crystal, space group, functional, result
Ti3Re2Ni, "P-3m1, no. 164", r2SCAN, computed bandgap 0.0 eV
AlNbN2, "P6_3/mmc, no. 194", r²SCAN+rVV10, computed Kane parameter Ep for the transition across the lowest direct bandgap 4.11 eV